crystal, system, theory, remark, result
Fd-3m Ge_(1−x)O_x with x = 1.56% (6.8×10²⁰ substitutional O atoms per cm³), "periodic array of neutral dopants, at the undoped r2SCAN lattice, second-lowest competing form, site symmetry -43m", DFT-r2SCAN, not checked against measurements, ΔE relative to the preferred form with site symmetry mm2 0.28 eV; ⟨dNN⟩ around O 2.233 Å; shift of O away from its nominal lattice site 0.00 Å
2H-MoS₂ (space group P63/mmc) with Fe replacing 4.17% of the Mo atoms (7.7×10²⁰ cm⁻³), "bulk layered crystal, periodic array of neutral dopants, at the undoped r2SCAN+rVV10 lattice, second-lowest competing form, site symmetry -6m2", r²SCAN+rVV10, not checked against measurements, ΔE relative to the preferred form with site symmetry mm2 0.09 eV; ⟨dNN⟩ around Fe 2.422 Å; shift of Fe away from its nominal lattice site 0.00 Å; total magnetic moment per dopant 2.01 μ_B